When the reaction Si-O + HCl → Si-Cl + H-O of one molecule with one Si-O bond in a-HfSiO4 (at one 1.65 Å bond picked as typical, with the attacked Si bonded to 4 O, and the leaving O to 1 Si and 2 Hf at angles of 95° and 127° to the bond) is calculated with r2SCAN+rVV10 (remark: a learned potential made the glass; the molecule splits at another bond first), the computed Γ-point band gap of the product supercell is 4.70 eV.